Simulation summary

Y$_{2}$AgAu$_{3}$ (space group P$\bar{3}$m1) / r2SCAN / Y 4d partial density of states at the Fermi level per eV per Y atom 0.84 / Ag 4d partial density of states at the Fermi level per eV per Ag atom 0.048 / Au 5d partial density of states at the Fermi level per eV per Au atom 0.065
Sc$_{6}$AlSi$_{2}$ (space group Immm) / r2SCAN / Sc 3d partial density of states at the Fermi level per eV per Sc atom 0.86 / Al 3p partial density of states at the Fermi level per eV per Al atom 0.12 / Si 3p partial density of states at the Fermi level per eV per Si atom 0.12